First-principles data

Formula & Symmetry & Case & Functional & Remark & Formation energy [eV] \\
\hline
Pt$_2$Sc$_3$Mg & Pmc2$_1$, no. 26 & neutral magnesium-on-platinum antisite defect (next to 4 Mg and 5 Sc), 24-atom cell, from the pure elements & hybrid DFT (HSE06) & doubtful: it includes the strain energy of another functional's geometry & 3.62 \\
MgScIr4Ga2 & P4/mmm & neutral Ga-on-Mg antisite, 32-atom cell, from the pure elements & DFT (r2SCAN) & - & -0.26 \\
Hf$_2$CSi & P6$_3$/mmc, no. 194 & neutral missing hafnium atom, 32-atom cell, from the pure elements & MACE-MPA-0 (machine-learned potential) & - & 4.59 \\
Sn$_3$SiGe$_4$ & Cm, no. 8 & neutral missing tin atom (site 1 of 6), 48-atom cell, from the pure elements & BEEF-vdW & doubtful: it includes the strain energy of another functional's geometry & 0.87 \\
In$_2$SnGeP$_4$ & Fmm2, no. 42 & neutral missing phosphorus atom (site 1 of 2), 32-atom cell, from the pure elements & hybrid DFT (HSE06) & doubtful: it includes the strain energy of another functional's geometry & 0.44 \\
Pt$_9$RuMg$_2$ & P4/mmm, no. 123 & neutral missing magnesium atom, 24-atom cell, from the pure elements & SCAN & doubtful: it includes the strain energy of another functional's geometry & 3.67 \\
TiZrN$_2$ & P$\bar{3}$m1, no. 164 & neutral missing nitrogen atom (next to 3 Ti and 3 Zr), 32-atom cell, from the pure elements & DFT-PBEsol & - & 3.12 \\
GaIr$_3$La$_2$ & R$\bar{3}$m, no. 166 & neutral missing gallium atom, 24-atom cell, from the pure elements & PET-OMAD-S (machine-learned potential) & - & 2.64 \\